Within HSE06 hybrid DFT, Hf_Ti in MnTiVSe4 (P1) (site fraction 1/4) is found to have a ΔE_sub of -0.7 eV. Within DFT (PBEsol), Al_Zn in BeZnS2 (Pna21) (site fraction 1/8) is found to have a ΔE_sub of 1.6 eV. Vanadium substituting for Ta (next to 12 Co and 4 Ta) in TiTa3Co8 (P-4m2) (site fraction 1/6) was studied in PET-OMat-S (machine-learned potential), where its ΔE_sub equals 0.4 eV. Within vdW-DF2, B_P (9-fold site) in Mn3Ru3ZnP4 (P-6m2) (site fraction 1/12) (remark: doubtful: it includes the strain energy of another functional's geometry) is found to have a ΔE_sub of 0.5 eV.